Calculated properties

Task: estimate the HSE06 hybrid DFT result for a vacancy of Ga in InGaZnO4 (P2/m) (Ga and Zn ordered in rows, charge 0, spin 1/2, about C1 symmetry, nucleus: In with 6 O at 2.15 to 2.22 Å, 3.88 Å from the atom with the most spin) (remark: the state is in doubt; the isotropic part lacks core polarization).
Answer: ¹¹⁵In HFC tensor principal value closest to zero -2.87 MHz, indium-115 hyperfine tensor eigenvalue with the second-largest absolute value -3.76 MHz and largest-magnitude principal value of the ¹¹⁵In hyperfine tensor -3.87 MHz

Q: What does HSE06 hybrid DFT give for Zn_In in cubic indium(III) oxide (charge +1, spin 1, on the In site with 6 O at a mean 2.19 Å, about C2 symmetry, nucleus: In with 6 O at 2.14 to 2.21 Å, 2.16 Å from the atom with the most spin, mean of 2 alike) (remark: a lower, rearranged state exists; the isotropic part lacks core polarization)?
A: The ¹¹⁵In HFC tensor principal value closest to zero is -65.1 MHz, the indium-115 hyperfine tensor eigenvalue with the second-largest absolute value is -66.2 MHz and the largest-magnitude principal value of the ¹¹⁵In hyperfine tensor is -71.0 MHz.